1. ZrIrPtZn (I-4m2): r2SCAN meta-GGA resistivity times mean free path along worst axis 32.3 ×10⁻¹⁶ Ω m²
2. Pd2PtB (Pmmn): r2SCAN meta-GGA resistivity times mean free path along worst axis 14.9 ×10⁻¹⁶ Ω m²
3. SrYSb (I4/mmm): r2SCAN+rVV10 resistivity times mean free path along worst axis 129 ×10⁻¹⁶ Ω m², spin polarisation of current 43 %
4. In3Ga3Sn (R-3): r2SCAN meta-GGA resistivity times mean free path along worst axis 16.6 ×10⁻¹⁶ Ω m²
5. FeCoGe4 (Cmmm): r2SCAN meta-GGA resistivity times mean free path along worst axis 45.3 ×10⁻¹⁶ Ω m², spin polarisation of current 99 %
6. AgS (P63/mmc): r2SCAN meta-GGA resistivity times mean free path along worst axis 213 ×10⁻¹⁶ Ω m²
7. Ti3PO (Cmcm): r2SCAN meta-GGA resistivity times mean free path along worst axis 25.1 ×10⁻¹⁶ Ω m²
8. ordered LaIr2Sb0.5As1.5 (P-4m2): r2SCAN meta-GGA resistivity times mean free path along worst axis 25.9 ×10⁻¹⁶ Ω m²
9. CeYGa3 (Cmcm): r2SCAN meta-GGA resistivity times mean free path along worst axis 63.5 ×10⁻¹⁶ Ω m²
10. BaAu2Zn2In (P-3m1): r2SCAN meta-GGA resistivity times mean free path along worst axis 111 ×10⁻¹⁶ Ω m²
11. Ta2NiRu (I4/mmm): r2SCAN meta-GGA resistivity times mean free path along worst axis 16.2 ×10⁻¹⁶ Ω m²
12. Fe2NiPt6 (Fmmm): r2SCAN meta-GGA resistivity times mean free path along worst axis 13.6 ×10⁻¹⁶ Ω m², spin polarisation of current 55 %
13. Ce6US12 (R-3): r2SCAN+rVV10 resistivity times mean free path along worst axis 433 ×10⁻¹⁶ Ω m², spin polarisation of current 100 %
14. Pd15PtSn4 (P4/mmm): r2SCAN meta-GGA resistivity times mean free path along worst axis 51.4 ×10⁻¹⁶ Ω m²
15. Zr3Ir2Au3 (P-62m): r2SCAN meta-GGA resistivity times mean free path along worst axis 18.2 ×10⁻¹⁶ Ω m²
16. Pd2Te3 (R-3c): r2SCAN+rVV10 resistivity times mean free path along worst axis 19.5 ×10⁻¹⁶ Ω m²
17. Sc6RhAu5 (Cmmm): r2SCAN meta-GGA resistivity times mean free path along worst axis 15.3 ×10⁻¹⁶ Ω m²
18. ScPd2 (C2/m): r2SCAN meta-GGA resistivity times mean free path along worst axis 17.7 ×10⁻¹⁶ Ω m²
19. Sc4NiRh2Zn (R-3m): r2SCAN meta-GGA resistivity times mean free path along worst axis 11.8 ×10⁻¹⁶ Ω m²
20. Eu6AsO12 (R-3): r2SCAN meta-GGA resistivity times mean free path along worst axis 89.7 ×10⁻¹⁶ Ω m², spin polarisation of current 100 %
21. LaPdGa5 (P4/mmm): r2SCAN meta-GGA resistivity times mean free path along worst axis 17.3 ×10⁻¹⁶ Ω m²
22. Sc3Ag (Immm): r2SCAN meta-GGA resistivity times mean free path along worst axis 20.8 ×10⁻¹⁶ Ω m²
23. La2Pd2Si (C2/c): r2SCAN meta-GGA resistivity times mean free path along worst axis 103 ×10⁻¹⁶ Ω m²
24. Ca6Pt5 (Immm): r2SCAN meta-GGA resistivity times mean free path along worst axis 32.4 ×10⁻¹⁶ Ω m²
25. YScAg6 (C2/m): r2SCAN meta-GGA resistivity times mean free path along worst axis 21.1 ×10⁻¹⁶ Ω m²
26. La4NiZn3 (P4/mmm): r2SCAN meta-GGA resistivity times mean free path along worst axis 23.8 ×10⁻¹⁶ Ω m²
27. Ba4GaSi3 (Pmm2): r2SCAN meta-GGA resistivity times mean free path along worst axis 264 ×10⁻¹⁶ Ω m², spin polarisation of current -1 %
28. In3Bi (P4/mmm): r2SCAN+rVV10 resistivity times mean free path along worst axis 9.58 ×10⁻¹⁶ Ω m²
29. SrPdIn2 (Cmcm): r2SCAN meta-GGA resistivity times mean free path along worst axis 21.8 ×10⁻¹⁶ Ω m²
30. AgNbSe2 (P63/mmc): r2SCAN meta-GGA resistivity times mean free path along worst axis 126 ×10⁻¹⁶ Ω m²
31. TmMnGe (Pnma): r2SCAN meta-GGA resistivity times mean free path along worst axis 59.7 ×10⁻¹⁶ Ω m²
32. Tb3Ir3Ga8 (Immm): r2SCAN meta-GGA resistivity times mean free path along worst axis 35.5 ×10⁻¹⁶ Ω m²